Simulation summary

CaMg2Au4Zn [R-3m] by r2SCAN meta-GGA → ρ × λ (worst axis) 19.9 ×10⁻¹⁶ Ω m²
omega-zirconium [P6/mmm, No. 191] by r2SCAN meta-GGA → ρ × λ (worst axis) 14.3 ×10⁻¹⁶ Ω m²
Y<sub>2</sub>AuAl<sub>2</sub> [P4/mbm, No. 127] by r2SCAN meta-GGA → ρ × λ (worst axis) 22.6 ×10⁻¹⁶ Ω m²
Sc3AuC [I4/mcm] by r2SCAN meta-GGA → ρ × λ (worst axis) 28.6 ×10⁻¹⁶ Ω m²
Y2CoNi2 [Immm] by r2SCAN meta-GGA → ρ × λ (worst axis) 25.2 ×10⁻¹⁶ Ω m²
In7SnBi5 [Cm] by r2SCAN+rVV10 → ρ × λ (worst axis) 28.6 ×10⁻¹⁶ Ω m²
Ba<sub>6</sub>IrF [R-3, No. 148] by r2SCAN meta-GGA → ρ × λ (worst axis) 68.7 ×10⁻¹⁶ Ω m²
ZrW<sub>2</sub>Fe<sub>9</sub> [R-3m, No. 166] by r2SCAN meta-GGA → ρ × λ (worst axis) 20.6 ×10⁻¹⁶ Ω m², transport spin polarization 19 %
Au7Sb [C2/m] by r2SCAN meta-GGA → ρ × λ (worst axis) 14.7 ×10⁻¹⁶ Ω m²
Cr<sub>2</sub>Pd<sub>2</sub>C [R-3m, No. 166] by r2SCAN meta-GGA → ρ × λ (worst axis) 41.6 ×10⁻¹⁶ Ω m²
Eu<sub>2</sub>Au<sub>6</sub>Al<sub>3</sub> [R-3c, No. 167] by r2SCAN meta-GGA → ρ × λ (worst axis) 27.8 ×10⁻¹⁶ Ω m², transport spin polarization -26 %
Ta<sub>5</sub>Nb<sub>4</sub>In<sub>2</sub> [C2/m, No. 12] by r2SCAN meta-GGA → ρ × λ (worst axis) 27.7 ×10⁻¹⁶ Ω m²